DFT results

When C15 CaPd₂ (r2SCAN lattice parameters and atomic positions) is calculated with r2SCAN+SOC, the vF (Fermi-surface average) is 4.68 ×10⁵ m/s.

We ran detailed balance with unit sticking on rev-vdW-DF2 on Ru(Me-amd)2(CO)2 adsorbed on Ru/Si-terminated CsCl-type RuSi(110) (Me-amd: N,N'-dimethylacetamidinate) (remark: this method missed its lab check on binding energies) and found that its log10 k_des(200 °C) in s⁻¹ is 9.4, its log10 k_des(300 °C) in s⁻¹ is 11.3 and its log10 k_des(400 °C) in s⁻¹ is 12.5.

When Os–Al vacancy pair in AlOs in Pm3̄m, No. 221 is calculated with r2SCAN + transition-state theory with r2SCAN vibrations (remark: this method missed its lab check on diffusion in compounds; its lowest form is 2 × Os vacancy plus Os on Al's site; a lower path may exist; uses lower magnetic states in which it wasn't relaxed; an unusually large prefactor, for which the harmonic approximation is untested), the log10(D_defect / cm² s⁻¹) at 300 °C is -27.1.

When Co(CO)3(NO) adsorbed on Si(100)-(2×1), with one OH and one H on each dimer, and every OH on the same side of the row (coverage 0.85 per nm², intact) is calculated with r2SCAN+rVV10 (remark: not checked against measurements; at best metastable, as a reacted form is lower in r2SCAN+rVV10), the adsorption energy, defined as E(adsorbate/surface) − E(surface) − E(free adsorbate) is -0.40 eV.

We ran r2SCAN+rVV10 on adsorbed O₃ on hydroxylated anatase-TiO₂(001), 4.7 terminal OH/nm² (non-dissociative adsorption, θ = 0.78 nm⁻²) (remark: the real surface's reconstruction is left out) and found that its E_def(surface) is 0.14 eV, its deformation energy of the adsorbate is 0.02 eV, its interaction energy between the distorted adsorbate and distorted surface is -0.57 eV, its non-local van der Waals contribution to the adsorption energy is -0.19 eV, its change in zero-point vibrational energy on adsorption is 0.05 eV and its maximum harmonic frequency of the adsorbate is 1209 cm^-1.

When the reaction CH2NCH2* → CH2N* + CH2* on Si-terminated tetragonal WSi2(112) is calculated with harmonic transition-state theory on RPBE//rev-vdW-DF2 (remark: the surface itself rearranges), the base-10 logarithm of the forward reaction rate constant in s⁻¹ at 200 °C is -7.9, the base-10 logarithm of the forward reaction rate constant in s⁻¹ at 300 °C is -4.2, the base-10 logarithm of the forward reaction rate constant in s⁻¹ at 400 °C is -1.5 and the log10 of the reverse rate coefficient in s⁻¹ per surface site at 300 °C, for unit coverages of the reacting species is -3.8.

We ran r2SCAN + Boltzmann transport with a constant mean free path on MgZn2-type LuRe₂ (r2SCAN lattice parameters and atomic positions) (remark: not checked against measurements) and found that its three-axis-averaged transverse orbital Δρ/ρ(0) at Bℓ = 100 T nm (ℓ the mean free path) is 1.9 %, its three-axis-averaged transverse orbital Δρ/ρ(0) at Bℓ = 1000 T nm (ℓ the mean free path) is 47 %, its longitudinal orbital magnetoresistance Δρ/ρ at Bℓ = 100 T nm, averaged over three axes is 0.75 % and its longitudinal orbital magnetoresistance Δρ/ρ at Bℓ = 1000 T nm, averaged over three axes is 11 %.

We ran r2SCAN+rVV10 on the tetragonal P42/nmc phase of ZrO₂ with La (3.12% of cation sites) and Al (3.12% of cation sites), charge-balanced by vacancies on 1.56% of the O sublattice (relaxed lattice parameters and positions (zero stress), one Zr₃₀LaAlO₆₃ SQS, no configurational averaging) (remark: not checked against measurements) and found that its average high-frequency dielectric constant ε∞ is 5.02.

When the reaction O-MoCl4* + H2S → O-MoCl3(SH)* + HCl (co-reactant's ligand exchange; following O-H* + MoCl5 → O-MoCl4* + HCl; the grafted Mo is bonded to one O of the surface) on α-cristobalite SiO2(101) with 4.9 single silanols per nm² (1.63 nm² cell) is calculated with r2SCAN+rVV10 (remark: this method missed its lab check on barriers), the activation barrier relative to the adsorbed state is 0.72 eV, the saddle-point energy relative to the separated reactants is -0.05 eV, the reverse activation barrier measured from the adsorbed final state is 0.38 eV and the overall activation energy, largest rise from any state to a later one, with desorption included is 0.85 eV.

When a Zn atom (bonded to 4 O; 2.93 Å from the defect) at an O vacancy holding one H (charge +1; as H on metal; the missing O was bonded to 1 In and 3 Zn; nearest metals Zn at 1.9 Å, Zn at 2.3 Å, In at 2.6 Å, Zn at 2.9 Å and Ga at 3.2 Å) in amorphous InGaZnO4 (cooled at 270 K/ps) is calculated with LAK on r2SCAN geometries (remark: such values missed their lab check; a learned potential made the glass; includes a lasting rearrangement of the glass; the sign means little, as η is near 1), the electric quadrupole interaction constant C_Q(⁶⁷Zn) is 24.4 MHz.

When thermal ALD of TiAl on Al-terminated γ-TiAl(110) from Ti(CH3)Cl3, then AlI3, then H2 (doses: 10 Pa for 2 s then 100 Pa for 10 s then 100 Pa for 10 s, with 5 s purges) is calculated with a mean-field microkinetic model on r2SCAN+rVV10//rev-vdW-DF2 (worse than guessing on published processes) (remark: this model missed its lab check; growth from the precursor alone may be false; the model has no sink for the precursor's carbon, so any that stays limits growth; saturation is unsure, as dense layers rebuild the surface; the slab's lower magnetic state isn't used; etching, with solid TiC favoured; that may be false, as this functional puts deposition too far uphill; the precursor alone deposits more if its residues can form a compound), the net growth per cycle (GPC) of Al at 400 °C is -0.47 atoms/nm² and the net growth per cycle (GPC) of Ti at 400 °C is -0.47 atoms/nm².

When C on Si's site near the interface of nitrided SiO2 on 4H-SiC(11-20) (2.3 Å into the 4H-SiC from interface 2, at a site bonded to 3 C + 1 N) is calculated with hybrid DFT (HSE06) (remark: one site in one model), the total spin magnetisation in charge state -1 is 1 μ_B, the nearest-neighbour distance of the C atom (C–C), q = -1 is 1.56 Å, the IAO-based partial atomic charge on C at total charge -1 is 0.01 e and the largest local magnetic moment by Hirshfeld analysis, on C, charge state -1 is 0.47 μ_B.

When an isolated pair of neutral In and Sb atoms (lowest electronic state found, relative to the separate atoms) is calculated with scalar-relativistic Hartree-Fock (remark: not checked against measurements), the pair interaction energy at an interatomic distance of 0.8 Å is 719.4 eV, the pair interaction energy at an interatomic distance of 0.9 Å is 462.3 eV, the pair interaction energy at an interatomic distance of 1 Å is 296.2 eV, the pair interaction energy at an interatomic distance of 1.1 Å is 188.5 eV, the pair interaction energy at an interatomic distance of 1.2 Å is 121.0 eV and the pair interaction energy at an interatomic distance of 1.3 Å is 78.75 eV.

When aqueous Ge-Ge bond oxidation with H₂O₂ as the oxidant in the GeH(GeH₃)(SiH₃)-GeH₃ cluster used to model SiGe (etchant conc. 1 M, single-step oxidation, 3 added explicit H₂O) is calculated with ωB97M-V/SMD//B3LYP-D4 (remark: this method missed its lab check; B3LYP-D4 and ωB97M-V disagree, so the saddle may be misplaced; probably too high, as this functional overestimates saddles with a long O-O bond; ωB97M-V's barriers for Ge and SiGe are far above those from measured etch rates), the ΔG‡ at 25 °C (maximum rise in G from the reactants or any prior minimum) is 183.0 kJ/mol, the log10 of the per-bond transition state theory rate in s⁻¹ at 25 °C in 1 M etchant is -19.3 and the log k2 (Eyring, per bond, k2 in M⁻¹ s⁻¹, 25 °C, infinite dilution) is -19.3.

We ran CCSD(T)//ωB97X-D3(BJ) on the gas-phase ion-pair formation e⁻ + SiMe3(iPr) → SiMe2(iPr)⁺ + CH3⁻ + e⁻ (remark: not checked against measurements) and found that its Eth (thermochemical, 0 K) is 10.04 eV.

We ran r2SCAN-D4//ωB97X-D3(BJ) on the gas-phase dissociative electron attachment e⁻ + SiMe2(NiPr2) → SiMe(NiPr2) + CH3⁻ (remark: not checked against measurements) and found that its Eth (thermochemical, 0 K) is 2.25 eV.